r2SCAN+U gives triclinic W12CuY11O48 (P1, #1) an E_form of -2.80 eV/atom.

DFT (r2SCAN) predicts that orthorhombic WV2BaO6 (Amm2, #38) has an E_form of -2.69 eV/atom.